crystal, symmetry, case, functional, remark, result
rock-salt TiC, Fm-3m, +1% uniaxial strain along [110], LDA, without LO-TO splitting, ω_max(Γ) 557 cm⁻¹
hexagonal BaNi3Ag2, P6/mmm, -, vdW-DF2, -, density of states within about 0.2 eV of the Fermi energy 1.112 states/eV per atom
SrNbSbO6, P312, -, GGA-PBEsol, doubtful: two programs disagree under PBEsol, orientationally averaged effective hole mass (harmonic average) 5.054 m_0
tetragonal Al2PN, P4/mmm, -, r²SCAN, -, average volume per atom 12 Å³/atom